Calculated properties

Within DFT-r2SCAN, BaPbAu2As2 (P-3m1) (on the lattice of BaCaAu2As2) is found to have a mean nearest-neighbour distance of 2.830 angstrom and an average nearest-neighbor distance at the 12-coordinate Pb site of 3.273 angstrom.

Within DFT-HSE06, the barium tungsten oxide Ba₂WO₅ (Pnma) ([001], [100] shear strain component = +2.25%) is found to have a mean nearest-neighbour distance of 2.087 angstrom, a distance from barium to the closest atom in its first coordination shell of 2.582 angstrom and a largest Ba–ligand distance in the first coordination shell of 3.004 angstrom.

Within DFT-PBEsol, Hg3SeTe2 (I-4m2) (+1.2% shear strain between [100] and [001]) is found to have a mean nearest-neighbour distance of 2.750 angstrom, a distance from tellurium to the closest atom in its first coordination shell of 2.806 angstrom and a largest Te–ligand distance in the first coordination shell of 2.815 angstrom.

the Co-Al compound CoAl₃ (P6₃/mmc) (uniaxial ε_[0001] = +2.25%, ε_⊥ = 0) was studied in DFT-r2SCAN, where its mean nearest-neighbour distance equals 2.447 angstrom, its distance from aluminum to the closest atom in its first coordination shell equals 2.376 angstrom and its largest Al–ligand distance in the first coordination shell equals 2.717 angstrom.

Within DFT-PBEsol, the Co-Ni-Ga compound Co₄Ni₃Ga (I4/mmm) (lattice parameters set to Pt₄Ni₃Ga values) is found to have a mean nearest-neighbour distance of 2.586 angstrom and an average nearest-neighbor distance at the 12-coordinate Co site of 2.655 angstrom.

Within DFT-HSE06, BeCd3S4 (I-42m) (+2% uniaxial strain along [110], other dimensions held) is found to have a mean nearest-neighbour distance of 2.301 angstrom, a distance from sulfur to the closest atom in its first coordination shell of 2.142 angstrom and a largest S–ligand distance in the first coordination shell of 2.155 angstrom.

Within DFT-r2SCAN, CdGeO₆Zn₃ (R3m) (lattice parameters set to CdZn₃SnO₆ values) is found to have a mean nearest-neighbour distance of 2.006 angstrom and an average nearest-neighbor distance at the 7-coordinate Ge site of 2.100 angstrom.

Within DFT-HSE06, WZ AsGa ([0001], [1-100] shear strain component = +1.8%) is found to have a mean nearest-neighbour distance of 2.451 angstrom, a distance from arsenic to the closest atom in its first coordination shell of 2.449 angstrom and a largest As–ligand distance in the first coordination shell of 2.467 angstrom.

Within DFT-r2SCAN, the Ti-Ta-Cu-Pt compound TiTaCu₅Pt (Pmm2) ((001)-plane biaxial strain: -3.6%, cell clamped out of plane) is found to have a mean nearest-neighbour distance of 2.556 angstrom, a distance from tantalum to the closest atom in its first coordination shell of 2.578 angstrom and a largest Ta–ligand distance in the first coordination shell of 2.732 angstrom.

AlSeF (P-1) (on the lattice of AlTeF) was studied in rev-vdW-DF2, where its mean nearest-neighbour distance equals 2.042 angstrom and its average nearest-neighbor distance at the 3-coordinate Se site equals 2.520 angstrom.

Within DFT-r2SCAN, CuP₂Si (I-42d) (uniaxial ε_[100] = -3.6%, ε_⊥ = 0) is found to have a mean nearest-neighbour distance of 2.226 angstrom, a distance from silicon to the closest atom in its first coordination shell of 2.233 angstrom and a largest Si–ligand distance in the first coordination shell of 2.239 angstrom.

As₂CdGe₂P₂Zn (C2) ([010], [100] shear strain component = +3%) was studied in DFT-HSE06, where its mean nearest-neighbour distance equals 2.397 angstrom, its distance from zinc to the closest atom in its first coordination shell equals 2.412 angstrom and its largest Zn–ligand distance in the first coordination shell equals 2.483 angstrom.

Within DFT-PBEsol, the Ti-Co compound TiCo (Pm-3m) (uniaxial ε_[111] = -3.6%, ε_⊥ = 0) is found to have a mean nearest-neighbour distance of 2.451 angstrom, a distance from titanium to the closest atom in its first coordination shell of 2.451 angstrom and a largest Ti–ligand distance in the first coordination shell of 2.532 angstrom.

Within DFT-r2SCAN, Fe3CoN4 (P-43m) (+1.5% biaxial strain in the (001) plane, other dimensions held) is found to have a mean nearest-neighbour distance of 1.836 angstrom, a distance from iron to the closest atom in its first coordination shell of 1.830 angstrom and a largest Fe–ligand distance in the first coordination shell of 1.832 angstrom.

Within DFT-r2SCAN, PbNa2GeO4 (I222) (on the lattice of PbAg2GeO4) is found to have a mean nearest-neighbour distance of 2.024 angstrom and an average nearest-neighbor distance at the 4-coordinate Na site of 2.305 angstrom.

Within DFT-PBEsol, AgNaSiTe₄Zn (I-4) (lattice parameters set to AgCuZnSiTe₄ values) is found to have a mean nearest-neighbour distance of 2.551 angstrom and an average nearest-neighbor distance at the 4-coordinate Na site of 2.750 angstrom.

the Hf-Zr-Fe compound Hf₃ZrFe₄ (P4/mmm) ([110], [001] shear strain component = +3.38%) was studied in DFT-r2SCAN, where its mean nearest-neighbour distance equals 2.660 angstrom, its distance from zirconium to the closest atom in its first coordination shell equals 2.677 angstrom and its largest Zr–ligand distance in the first coordination shell equals 2.774 angstrom.

S₂Se₂Sn₅Te (C2/m) (lattice parameters set to Ge₅S₂Se₂Te values) was studied in DFT-r2SCAN, where its mean nearest-neighbour distance equals 2.744 angstrom and its average nearest-neighbor distance at the 6-coordinate Sn site equals 2.841 angstrom.

Au₂CdSe₄Si (I-42m) (lattice parameters set to Ag₂CdSiSe₄ values) was studied in DFT-PBEsol, where its mean nearest-neighbour distance equals 2.433 angstrom and its average nearest-neighbor distance at the 4-coordinate Au site equals 2.578 angstrom.

the lithium barium chromium oxide Li₂BaCrO₄ (I-42m) (lattice parameters set to Li₂SrCrO₄ values) was studied in DFT-HSE06, where its mean nearest-neighbour distance equals 1.919 angstrom and its average nearest-neighbor distance at the 8-coordinate Ba site equals 2.636 angstrom.

Within DFT-r2SCAN, ClCsGeO₆ (P312) is found to have a mean nearest-neighbour distance of 1.860 angstrom, a unit-cell parameter a of 4.747 angstrom and a lattice parameter c of 6.808 angstrom.

Se₅TeZr₃ (R3) ((0001)-plane biaxial strain: -4.5%, cell clamped out of plane) was studied in r2SCAN+D3(BJ), where its mean nearest-neighbour distance equals 2.675 angstrom, its distance from tellurium to the closest atom in its first coordination shell equals 2.861 angstrom and its largest Te–ligand distance in the first coordination shell equals 2.861 angstrom.

Within DFT-r2SCAN, the strontium magnesium gallium arsenide Sr₂MgGa₂As₄ (C2/m) ([100], [010] shear strain component = +4.5%) is found to have a mean nearest-neighbour distance of 2.632 angstrom, a distance from magnesium to the closest atom in its first coordination shell of 2.726 angstrom and a largest Mg–ligand distance in the first coordination shell of 3.397 angstrom.

the iron iridium silicide Fe₆IrSi (R-3m) (lattice parameters set to Fe₆IrGa values) was studied in DFT-r2SCAN, where its mean nearest-neighbour distance equals 2.490 angstrom and its average nearest-neighbor distance at the 8-coordinate Si site equals 2.522 angstrom.

Within DFT-r2SCAN, MgZnSn2O6 (R3) (on the lattice of ZnCdSn2O6) is found to have a mean nearest-neighbour distance of 2.071 angstrom and an average nearest-neighbor distance at the 3-coordinate Mg site of 2.084 angstrom.

Hg₂S₂Te₃Zn₃ (R3m) (uniaxial ε_[1-100] = +3%, ε_⊥ = 0) was studied in DFT-r2SCAN, where its mean nearest-neighbour distance equals 2.545 angstrom, its distance from zinc to the closest atom in its first coordination shell equals 2.323 angstrom and its largest Zn–ligand distance in the first coordination shell equals 2.666 angstrom.

Within DFT-r2SCAN, MoB-type BW ((110)-plane biaxial strain: +1%, cell clamped out of plane) is found to have a mean nearest-neighbour distance of 2.109 angstrom, a distance from boron to the closest atom in its first coordination shell of 1.897 angstrom and a largest B–ligand distance in the first coordination shell of 1.897 angstrom.

Within DFT-HSE06, chalcopyrite CuGaSe2 (I-42d) (+2.4% shear strain between [110] and [001]) is found to have a mean nearest-neighbour distance of 2.425 angstrom, a distance from copper to the closest atom in its first coordination shell of 2.434 angstrom and a largest Cu–ligand distance in the first coordination shell of 2.441 angstrom.

Within DFT-HSE06, thortveitite-type In2Ge2O7 (C2/m) (-1.2% biaxial strain in the (100) plane) (remark: doubtful: two programs disagree under PBEsol) is found to have a mean nearest-neighbour distance of 1.806 angstrom, a distance from oxygen to the closest atom in its first coordination shell of 1.719 angstrom and a largest O–ligand distance in the first coordination shell of 1.746 angstrom.

Within DFT-r2SCAN, Hg₆Mg₂S₅Se₃ (P3m1) ((11-20)-plane biaxial strain: +2.4%, cell clamped out of plane) is found to have a mean nearest-neighbour distance of 2.590 angstrom, a distance from selenium to the closest atom in its first coordination shell of 2.604 angstrom and a largest Se–ligand distance in the first coordination shell of 2.723 angstrom.

HfVPb3S10 (P3m1) (on the lattice of HfVSn3S10) was studied in r2SCAN+D3(BJ), where its mean nearest-neighbour distance equals 2.566 angstrom and its average nearest-neighbor distance at the 6-coordinate Pb site equals 2.625 angstrom.

Sc₂SeTe₂ (R3m) ((0001)-plane biaxial strain: +2.4%, cell clamped out of plane) was studied in r2SCAN+rVV10, where its mean nearest-neighbour distance equals 2.835 angstrom, its distance from selenium to the closest atom in its first coordination shell equals 2.655 angstrom and its largest Se–ligand distance in the first coordination shell equals 2.921 angstrom.